layered lithium niobite, point defect Cl(O), 1 in every 16 substituted / DFT-r2SCAN / energy of substitution: 5.68 eV
aluminum nitride (AlN) / TPSS / calculated direct band gap: 4.040 eV [measured: band gap 6.0 eV (direct)]